Simulation summary

| Compound | Symmetry | System | Functional | Remark | Result |
|---|---|---|---|---|---|
| Sc2Se2S | C2/m | (10-1) surface, ending in Sc2Se2S over Sc2Se2S, from the bulk band edges | DFT (r2SCAN) | - | ionization potential 5.56 eV |
| CaTa₂O(P₄O₁₃)(P₂O₇) | C2/m, monoclinic | Li incorporated on the Ca sublattice, growth conditions giving the lowest defect formation energy | r²SCAN with HSE06 band edges | further charges may be stable | formation energy with Fermi level at valence band top (charge 0) 1.62 eV; formation energy with Fermi level at valence band top (charge -1) 3.64 eV |
| InGaAs2 | P-4m2 | Se migration by the vacancy mechanism, ordered zinc-blende, on As's site, paired with a vacancy of As, charge +2 | hybrid DFT (HSE06) | The guest and the vacancy have formal charges of one sign, so they may repel, and be kept together only by the definition | migration barrier (within the (0 0 1) plane) 2.54 eV |
| zincblende Si₀.₅Ge₀.₅ | F4̄3m, cubic | F in an interstitial position adjacent to F in an interstitial position, compositionally ordered alloy | hybrid DFT (HSE06) | F_i–F_i(0) can rearrange into a lower defect; F_i can rearrange into a lower defect | binding energy (positive if they attract) (Fermi level at mid-gap) 0.81 eV; binding energy (positive if they attract) (Fermi level at the conduction band's bottom) -0.29 eV; binding energy (positive if they attract) (between neutral defects) 1.90 eV |
| Y₂CuZn₂ (201̄) | C2/m, monoclinic | top layer Y₂Zn, then Zn | DFT (r2SCAN) | - | surface energy 1.02 J/m² |
| SrLaMnTaO₆ (010) | Pc, monoclinic | top layer O, then O, from the bulk band edges | hybrid DFT (HSE06) | - | electron affinity 1.67 eV |
| α-CaH₂ | - | Ag incorporated on the Ca sublattice | r²SCAN with HSE06 band edges | further charges may be stable | zero phonon line (electron capture at charge +1) 2.28 eV; relaxation energy (electron capture at charge +1) 1.44 eV; mean phonon energy (electron capture at charge +1) 98 meV; classical barrier to nonradiative capture (electron capture at charge +1) 0.12 eV |
| ilmenite-type MgGeO₃ (0001) | - | top layer Mg, then 3 O | DFT (r2SCAN) | - | surface energy 1.14 J/m² |
| sinoite (Si₂ON₂) | - | neutral O monovacancy, O-rich chemical potentials | DFT (r2SCAN) | - | unrelaxed formation energy 6.60 eV; change of net moment 0.0 μB |
| L12 Ni₃Pt | - | ruthenium dissolved at low concentration | DFT (r2SCAN) | it replaces Pt; with a chemical potential of -0.36 eV for the replaced atom | heat of solution from its element 0.43 eV |
| Dy2OS2 | Pnma | N on S's site, site 4c at 0.4 0.25 0.01 | hybrid DFT (HSE06) | further charges may be stable; 4f levels left out | transition level above valence band (0/-1) 0.75 eV; transition level below conduction band (0/-1) 2.38 eV |
| Cu₆SnWSe₈ | F4̄3m, cubic | Sn antisite on the Cu site | DD-RSH-CAM | further charges may be stable | transition level above valence band (+1/0) 1.43 eV; transition level below conduction band (+1/0) 0.02 eV |